Computed values

HSE gives the N_Si defect near the polar-face SiO2/4H-SiC interface (0.6 Å into the 4H-SiC from interface 2, the C face, (000-1), of 4H-SiC against SiO2, at a site bonded to 4 C) (remark: one site in one model; one charge is only metastable; includes a wider rearrangement of the stack; this method missed its lab check; includes rebonding) an ε_vert(-2 → -1) − E_VBM of 4H-SiC of 3.00 eV, a structural relaxation energy after vertical charging, q = -2 to q = -1 of 1.35 eV and a ΔQ (-1/-2) of 3.5 amu^½ Å.